[DFT (PBEsol)] Y2Sc2HfN5 (R-3m): net spin moment = 0.00 μB per atom
[r2SCAN meta-GGA] Ni7CuGe2Si2 (P-62m): net spin moment = 0.00 μB per atom